Q: What does PBE0-D3(BJ) give for the gas-phase reaction ZrCp2I2 → ZrCp2I + I?
A: The d(Zr-I) to the leaving ligand in the reactant is 2.815 angstrom, the total Wiberg-Mayer bond order to the dissociating ligand is 0.89, the relaxed bond stiffness (inverse compliance) of the bond being cleaved is 112 N/m, the Q_Bader(L), L = leaving ligand, reactant geometry is -0.59 e and the electronic dissociation energy to frozen fragments is 354 kJ mol⁻¹.